When a free-standing (001) film of 2 cation layers cut from tetragonal (P42/nmc) HfO2 (indexed on a 3.6 × 3.6 × 5.2 Å cell, bare, held to its symmetry) is calculated with r2SCAN+rVV10 (remark: not checked against measurements; keeps its phase only while its symmetry is held; the k-mesh can miss a band edge), the ionisation energy (mean of both faces) is 7.70 eV, the electron affinity (mean of both faces) is 3.20 eV and the calculated band gap (counting any surface states) is 4.5 eV.
We ran one-shot HSE06 on r2SCAN+rVV10 orbitals and geometries on a freestanding Hf₀.₅Zr₀.₅O₂ membrane with (100) faces and 6 cation layers, derived from the polar oIII polymorph (Pca2_1) (polar axis: c, cation order: alternating Hf/Zr planes, added O (as peroxide): 2 per face per 26 Å² cell) (remark: not checked against measurements; the k-mesh can miss a band edge) and found that its ionisation energy (polarization's positive face) is 8.66 eV, its ionisation energy (polarization's negative face) is 8.81 eV, its electron affinity (polarization's positive face) is 4.02 eV, its electron affinity (polarization's negative face) is 4.17 eV and its calculated band gap (counting any surface states) is 4.6 eV.
When an isolated slab with 8 metal-atom layers built from bulk P21/c ZrO₂ in the (011) orientation (1 NH₃ adsorbed on each surface per 38 Å² cell) is calculated with r2SCAN+rVV10 (remark: the same calculation in HSE06 missed its lab check; sensitive to the arrangement of H; the k-mesh can miss a band edge), the ionisation energy (from the bulk band edge, mean of both faces) is 6.12 eV.